Computed values

amorphous InGaZnO4, O atom (bonded to 1 In and 3 Zn; 3.28 Å from the defect) at an O vacancy (charge 0; the missing O was bonded to 1 In and 3 Zn; nearest metals In at 1.6 Å, Zn at 1.8 Å, Zn at 2.2 Å, Zn at 2.6 Å and In at 3.2 Å) by r²SCAN (remark: not checked against measurements; a learned potential made the glass; with the core hole its sign may differ) → initial-state O 1s binding-energy shift (relative to its element's mean in the defect-free film) 0.22 eV, initial-state O 1s binding-energy shift (relative to the same atom without the defect) 0.18 eV